DFT results

- O* on Pt_ML/Ru(0001) after O<sub>2</sub> exposure (1000 L, T = 250 K): kinetic Monte Carlo on BEEF-vdW (Quantum ESPRESSO) oxygen coverage 0.00 ML
- O-doped Mo Σ3(110) twist GB (interstitial site 2): r2SCAN GB segregation energy E<sub>seg</sub> per defect -1.61 eV, specific grain-boundary energy -0.521 J m⁻², excess free volume 0.313 Å, GB resistance-area product (RA) 1.157 fΩ m²
- H<sub>3</sub>Si–PH<sub>2</sub> bond insertion by SnHF: ωB97M-V (Psi4, def2-TZVPD) binding energy E<sub>b</sub> of the complex 58.56 kJ/mol, energy change of the reaction -65.54 kJ/mol
- Sb_Si at the a-Mo<sub>0.33</sub>Si<sub>0.67</sub>/Si contact (plane 4, site 1, 4 Si neighbours, sample 2): HSE06 with spin–orbit coupling energy change on segregation from the bulk -0.661 eV, ΔΦ<sub>Bn</sub> -0.805 eV
- Se for Si in plane 2 (site 4, with 2 Ti and 3 Si as neighbours) at a contact of amorphous Ti0.50Si0.50 on Si, sample 23: r2SCAN (VASP, relaxed) energy change on segregation from the bulk -1.85 eV, ΔΦ<sub>Bn</sub> -0.269 eV, volume change on adding the dopant 8.26 Å^3
- oxygen jump along the Si²⁺–O–Si⁴⁺ bridge (across 20, Si–O–Si angle of 149°) with the bridging oxygen replaced by NH at the +6.0% strained SiO<sub>2</sub>/Si(001) interface (model B): HSE06 (CP2K, on a learned potential's structure) energy of formation relative to the atom in the silicon crystal 2.68 eV, migration barrier E<sub>m</sub> 1.47 eV
- substitutional gallium impurity at the a-Ti<sub>0.50</sub>(Si,Ge)0.50-on-Si<sub>0.5</sub>Ge<sub>0.5</sub> contact (sample 13, atomic plane 3, Si site 1, first shell of 1 Ge and 3 Si): a tunnelling model on HSE06 with spin–orbit coupling base-10 logarithm of the contact resistivity in Ω·cm² -9.14
- oxygen on Hf(0001) at +3% strain: r2SCAN (our DFT code) oxygen adsorption energy (θ = 1/4 ML) -6.55 eV, O adsorption energy (θ = 1/4 → 1/2 ML) -6.37 eV, vertical vibrational frequency of oxygen at a coverage of 1/4 monolayer 438 cm⁻¹
- Mo Σ17(410) GB with interstitial O at site 1 and substitutional S at the small-volume site: r2SCAN GB segregation energy E<sub>seg</sub> per defect -2.14 eV, specific grain-boundary energy 0.495 J m⁻², excess free volume 0.757 Å, GB resistance-area product (RA) 1.042 fΩ m²
- P hopping along Si¹⁺-O-Si²⁺ at a rough Si(001)/SiO2 interface (across 19: Si-O-Si 146°): r2SCAN (CP2K, on a learned potential's structure) ΔE of the hop 0.525 eV, migration barrier E<sub>m</sub> 0.525 eV
- Sb for Si in plane 3 (site 4, with 1 Ti and 4 Si as neighbours) at a contact of amorphous Ti0.50Si0.50 on Si, sample 1: r2SCAN (VASP, relaxed) energy change on segregation from the bulk -0.844 eV, ΔΦ<sub>Bn</sub> 0.126 eV, volume change on adding the dopant 7.84 Å^3
- substitutional boron impurity at the a-Ti<sub>0.50</sub>(Si,Ge)0.50-on-Si<sub>0.5</sub>Ge<sub>0.5</sub> contact (sample 1, atomic plane 4, Si site 1, first shell of 2 Ge and 2 Si): r2SCAN (VASP, relaxed) energy change on segregation from the bulk -0.36 eV, ΔΦ<sub>Bn</sub> 0.836 eV, volume change on adding the dopant -11.1 Å^3
- oxygen on a monolayer of Zn on Pd(111): PET-MAD (a learned potential) oxygen adsorption energy (θ = 1/4 ML) -3.33 eV, O adsorption energy (θ = 1/4 → 1/2 ML) -2.82 eV, differential O adsorption energy from 1/2 to 1 ML -0.543 eV, vertical vibrational frequency of oxygen at a coverage of 1/4 monolayer 392 cm⁻¹
- oxygen on Zr(0001), after 1 L of O2 at 300 K: kinetic Monte Carlo on BEEF-vdW (Quantum ESPRESSO) oxygen coverage 0.34 ML
- H<sub>3</sub>Ge–NHSiH<sub>3</sub> bond insertion by Al(NH<sub>2</sub>): HSE06 (PySCF, grid: 75x302, spin orbit: False) binding energy E<sub>b</sub> of the complex 19.18 kJ/mol, activation barrier for insertion 18.99 kJ/mol, energy change of the reaction -212.30 kJ/mol
- C for Ge in the film (site 17, with 5 Ti, 1 Ge and 3 Si as neighbours) at a contact of amorphous Ti0.50(Si,Ge)0.50 on Si0.5Ge0.5, wide sample 3: r2SCAN (VASP, relaxed, force limit: 0.01) energy change on segregation from the bulk -1.69 eV, ΔΦ<sub>Bn</sub> -0.0176 eV, volume change on adding the dopant -12.5 Å^3
- substitutional In on Si site 3 (1 Mo and 4 Si neighbors) in layer 2 of the a-Mo<sub>0.33</sub>Si<sub>0.67</sub>/Si interface (sample 1): a tunnelling model on HSE06 with spin–orbit coupling base-10 logarithm of the contact resistivity in Ω·cm² -8.87
- elementary sulfur diffusion step from O past Si(IV) to S occupying the O position in noncrystalline SiO<sub>2</sub> (structural model A, site 144, Si-O-Si bridges of 174° and 131°): PET-MAD (a learned potential) ΔE of the hop -2.35 eV, migration barrier E<sub>m</sub> 0.0256 eV
- In for Si in plane 4 (site 1, with 4 Si as neighbours) at a contact of amorphous Co0.50Si0.50 on Si, sample 3: PET-MAD (a learned potential, unrelaxed) energy change on segregation from the bulk 0.197 eV
- H<sub>3</sub>C–SiH<sub>3</sub> bond insertion by Al(CH<sub>3</sub>): HSE06 (PySCF) activation barrier for insertion 116.60 kJ/mol, energy change of the reaction -118.50 kJ/mol, singlet-triplet energy difference of the attacking reactant 180.08 kJ/mol
- P_Si at the a-Co<sub>0.50</sub>Si<sub>0.50</sub>/Si contact (plane 3, site 3, 4 Si neighbours, sample 2): PET-MAD (a learned potential, unrelaxed) energy change on segregation from the bulk -0.0939 eV
- a (10-11) grain boundary in Ru with O in hole 2: r2SCAN (our DFT code, on a learned potential's structure) GB resistance-area product (RA) 0.5623 fΩ m²
- Σ5(310) Co GB with P_i at site 1: PET-OMATPES (a learned potential) GB segregation energy E<sub>seg</sub> per defect -1.67 eV, specific grain-boundary energy 0.0771 J m⁻², excess free volume 0.595 Å
- Al in a void of the film (site 1, with 1 Ti, 2 Ge and 1 Si as neighbours) at a contact of amorphous Ti0.50(Si,Ge)0.50 on Si0.5Ge0.5, sample 11: HSE06 with spin–orbit coupling energy change on segregation from the bulk -0.241 eV, ΔΦ<sub>Bn</sub> -0.0891 eV
- P_Si at the a-Ti<sub>0.50</sub>Si<sub>0.50</sub>/Si contact (plane 5, site 1, 4 Si neighbours, sample 14): r2SCAN (VASP, relaxed) energy change on segregation from the bulk -0.33 eV, ΔΦ<sub>Bn</sub> -0.718 eV, volume change on adding the dopant -1.74 Å^3
- a Σ7(123) grain boundary in Cu with S for its roomy atom: PET-MAD (a learned potential) GB segregation energy E<sub>seg</sub> per defect -0.349 eV, excess free volume 0.914 Å
- Si hopping along Si⁰-C(for Si³⁺)-O at a Si(110)/SiO2 interface, model G (entry 7: Si-Si 2.42 Å, Si-O-Si 128°) at -4.0% strain: PET-MAD (a learned potential) energy of formation relative to the atom in the silicon crystal 1.69 eV, ΔE of the hop -0.878 eV
- oxygen adlayer on a Pt(111) slab strained by -4%: r2SCAN (our DFT code, four layers) oxygen adsorption energy (θ = 1/4 ML) -0.827 eV, O adsorption energy (θ = 1/4 → 1/2 ML) -0.696 eV, differential O adsorption energy from 1/2 to 1 ML 1.80 eV, adsorption-induced work-function shift ΔΦ at θ = 1/4 ML 0.11 eV, vertical vibrational frequency of oxygen at a coverage of 1/4 monolayer 506 cm⁻¹
- cesium moving from the NH-substituted O site past Si⁴⁺ to O in non-crystalline SiO<sub>2</sub> (model A, Si–O–Si angles of 154° and 141° around site 116): PET-MAD (a learned potential) ΔE of the hop 1.26 eV, migration barrier E<sub>m</sub> 4.26 eV
- selenium dopant on germanium site 33 (surrounded by 5 Ti, 2 Ge and 1 Si) in an amorphous Ti<sub>0.50</sub>(Si,Ge)0.50 contact layer on Si<sub>0.5</sub>Ge<sub>0.5</sub> (wide sample 9): r2SCAN (VASP, relaxed) energy change on segregation from the bulk -2.24 eV, ΔΦ<sub>Bn</sub> 0.00889 eV, volume change on adding the dopant 7.38 Å^3
- Ga migration along the Si⁰-Si³⁺-O path at the Si(110)/SiO<sub>2</sub> interface (model E, entry 2, Si-Si bond length 2.30 Å, Si-O-Si angle 121°) in the +1 charge state: PET-MAD (a learned potential) defect formation energy E<sub>form</sub> (atom referenced to its energy in c-Si, reference host in the same charge state) 0.632 eV, migration barrier E<sub>m</sub> 0.37 eV
- -4.8%-strained Al(1 ML)/Ag(111) surface with adsorbed oxygen: PET-MAD (a learned potential) oxygen adsorption energy (θ = 1/4 ML) -5.27 eV, O adsorption energy (θ = 1/4 → 1/2 ML) -5.66 eV, differential O adsorption energy from 1/2 to 1 ML -6.34 eV, vertical vibrational frequency of oxygen at a coverage of 1/4 monolayer 423 cm⁻¹